Calculated properties

Calculations on Ta<sub>In</sub> in rocksalt InP (Fm-3m) (site fraction 1/16) with SCAN+rVV10 yield a mean density of states in a window of roughly ±0.4 eV centred on E<sub>F</sub> of 0.365 states/eV per atom.
Calculations on Zn<sub>Pd</sub> (13-fold site) in Pd<sub>3</sub>Au<sub>2</sub>Al (Cmmm) (x_Zn = 16.7%) with PBEsol yield a mean density of states in a window of roughly ±0.4 eV centred on E<sub>F</sub> of 0.298 states/eV per atom.
Calculations on V<sub>Zr</sub><sup>0</sup> in Zr<sub>2</sub>RuGa<sub>8</sub> (P4/mmm) (44-atom supercell) with r2SCAN yield a mean density of states in a window of roughly ±0.4 eV centred on E<sub>F</sub> of 0.339 states/eV per atom.
With r2SCAN, we obtain for a neutral Sc-on-Cu antisite (site 1 of 2) in Y5ScCu4 (P4/mmm) (40-atom cell) a mean density of states in a window of roughly ±0.4 eV centred on E<sub>F</sub> of 0.946 states/eV per atom.
With r2SCAN+D3(BJ), we obtain for Sb substituting for Nb (8-fold site) in Nb5Se2 (I4/mmm) (1 in 25) a mean density of states in a window of roughly ±0.4 eV centred on E<sub>F</sub> of 0.654 states/eV per atom.
With HSE06, we obtain for Pb<sub>Sb</sub> in EuCuSb (P6<sub>3</sub>/mmc) (site fraction 1/8) (remark: doubtful) a mean density of states in a window of roughly ±0.4 eV centred on E<sub>F</sub> of 0.177 states/eV per atom.
With LAK, we obtain for a neutral Ti vacancy (site 2 of 2) in Ti6GaSi (P-6m2) (24-atom cell) a mean density of states in a window of roughly ±0.4 eV centred on E<sub>F</sub> of 0.908 states/eV per atom.
With r2SCAN-L, we obtain for V<sub>P</sub><sup>0</sup> (site 4 of 4) in HfZr<sub>3</sub>P<sub>4</sub> (P3m1) (32-atom supercell) a mean density of states in a window of roughly ±0.4 eV centred on E<sub>F</sub> of 0.418 states/eV per atom.
Calculations on Sr<sub>2</sub>IrNiO<sub>6</sub> (I4/m) with PBEsol (remark: doubtful: the moment doesn't fit the electron count, so bands are partly filled on this k-mesh) yield a mean density of states in a window of roughly ±0.4 eV centred on E<sub>F</sub> of 0.534 states/eV per atom, a DOS spin polarization near E<sub>F</sub> of -0.98 % and a largest atomic spin magnetic moment of 1.668 Bohr magnetons.
With PBEsol, we obtain for Nb3WC4 (Fmm2) a mean density of states in a window of roughly ±0.4 eV centred on E<sub>F</sub> of 0.615 states/eV per atom and a ΔH<sub>mix</sub> relative to WC (P-6m2) and NbC (P-6m2) of 7.900 meV per atom.
With r2SCAN+rVV10, we obtain for SrRu2GeP (I4mm) a mean density of states in a window of roughly ±0.4 eV centred on E<sub>F</sub> of 0.429 states/eV per atom.
With HSE06, we obtain for a neutral Ir vacancy in IrB3 (P-6m2) (72-atom cell) a mean density of states in a window of roughly ±0.4 eV centred on E<sub>F</sub> of 0.280 states/eV per atom.